Crystal & System & Method & Remark & Result \\
\hline
bare RuO2(110) & etch step Cl2(g) → 2 Cl (each on 1 Ru) (Cl2 breaking its Cl-Cl bond), 1.18 nm² cell & r2SCAN+rVV10 & not checked against measurements; no saddle was found; r2SCAN+rVV10's magnetism here may be an artefact & E$_{a}$ from the initial state of the path 0.00 eV \\
otherwise clean Si(001)-2×1, with its top three layers of Ge & reaction H* + H* → H2(g) (recombinative desorption) at neighbouring atoms of two dimers in one row (Ge-H and Ge-H), 2.36 nm² cell & HSE06-D3(BJ)//r2SCAN+rVV10 & r2SCAN+rVV10 missed its lab check on barriers; a state with two lone dangling bonds may have a lower, spin-polarized form; its electronic state is in doubt & energy barrier 2.04 eV; E$_{b}$,rev referenced to the adsorbed products 0.91 eV \\
non-crystalline SiO$_{2}$ with 4.1 surface OH groups per square nanometer & reaction MoOF4 → MoOF3* + F* (opening one of the surface's Si-O bonds), in-plane cell area 1.45 nm² & r2SCAN+rVV10 & this method missed its lab check on barriers; one patch of a glass that a learned potential made; the slab has a lower form & activation energy E$_{a}$ referenced to the adsorbed state 0.81 eV; ΔE$_{TS}$ (vs. separated reactants) -0.25 eV \\
β-Si$_{3}$N$_{4}$(0001) surface with 6.0 NH$_{2}$/nm² and 6.0 NH/nm² & reaction N-H* + MgCp2 → N-Mg(C5H5)* + CpH (first ligand exchange), in-plane supercell area 1.50 nm² & r2SCAN+rVV10 & this method missed its lab check on barriers; a higher saddle may lie on the way & E$_{a}$ (relative to the adsorbed state) 1.36 eV; relative energy of the transition state (zero = separated reactants) 0.63 eV; E$_{b}$,rev referenced to the adsorbed products 0.21 eV \\